At the r2SCAN meta-GGA level, LuPdAl (Pnma) shows a Pd d-band centre (occupied states only) of -4.03 eV.